Crystal & Symmetry & Functional & Remark & Result \\
\hline
MoSe₂(0001) with a MnF₂(101) overlayer & - & r2SCAN+rVV10 & - & work of separation 0.356 J/m²; shortest distance across 2.95 Å; interface dipole 0.412 eV \\
Ia-3 Ho2O3(110) on R-3 ZnTiO3(10-14) & - & r2SCAN+rVV10 & - & work of separation 1.83 J/m²; shortest distance across 1.88 Å; interface dipole -1.85 eV \\
P42/nmc ZrO2(100) on P4/nmm BiOF(001), fit 2 & - & r2SCAN+rVV10 & - & work of separation 0.773 J/m²; shortest distance across 2.26 Å; interface dipole 0.814 eV \\
BeTe(110)/KTaO₃(110) heterojunction & - & r2SCAN+rVV10 with HSE06 band edges & - & valence offset (film less substrate) 3.76 eV; conduction offset (film less substrate) 2.72 eV \\
Ge/Si₀.₂₅Ge₀.₆₈₇₅Sn₀.₀₆₂₅ heterojunction on a (110) Si substrate & - & HSE06+SOC & - & electron barrier from the first layer into the second -0.165 eV; calculated first layer's gap 0.173 eV \\
cubic GeTe(100)/ScVO₄(110) heterojunction & - & r2SCAN+rVV10 with HSE06 band edges & - & valence offset (film less substrate) 3.78 eV; conduction offset (film less substrate) -0.0770 eV \\
Na₃Pd & Fm-3m & r2SCAN meta-GGA & - & net moment 0.00 μB per atom \\
Pm-3m BaNbO3(110) on I-42d CuInS2(110) & - & r2SCAN+rVV10 & this method failed a lab check: work of separation & work of separation 1.26 J/m² \\